SiH₂Cl₂(a) → SiHCl₂(a) + H(a) on Si-terminated NbSi₂(101̄2) predosed to a coverage of 9.1 Cl atoms/nm², 1.53 nm² cell; RPBE//rev-vdW-DF2 (remark: the surface itself rearranges; the layer rearranges into a lower form than its reference; an adsorbed state may be short-lived; it may split as it lands; the layer has a lower arrangement that the search missed; counts from the reactant's rearranged layer; the top may be too high, as its layer is in a higher form than the reactant's; the search may have missed a lower arrangement of the layer; may include a further rebuilding of the surface; the barrier may be far too high, as the top wasn't joined to the reactant; no saddle, as the path falls straight to the products; the reactant is unbound in this method, so this means little); energy of the proposed path's top above the adsorbed reactant 2.26 eV
RuSi (Pm-3m), Mn migration by the vacancy mechanism, on Ru's site, paired with a vacancy of Ru; RPBE on r²SCAN geometries (remark: not checked against measurements); solute-vacancy binding energy (positive if they attract) -0.05 eV
Si(100)-(2×1):H,OH with one of each on every dimer and all OH along the same edge of the row, C atom (in a molecule with no bond to the surface; bonded to 3 H and O) of intact adsorbed SiMe3(OMe), coverage 0.85 per nm²; r²SCAN+rVV10 (remark: the surface is metastable, as it has a lower form); bond length C-H 1.09 Å; bond length C-O 1.43 Å; height above the adsorbate-free surface's top heavy atom 2.2 Å
antiparallel bilayer of MgBr2 on ZrSe2 with its upper layer shifted 5/6 of the cell's long diagonal from AbC CbA stacking, sites lettered from the bottom, anions in capitals, strained to a common lattice, AbC AcB is at 1/3; r²SCAN+rVV10 (remark: not checked against measurements); energy relative to AbC AcB stacking 40.63 meV per unit cell; interlayer spacing between the facing atomic planes 3.592 Å; electrostatic potential step (vacuum above minus below) 99.2 mV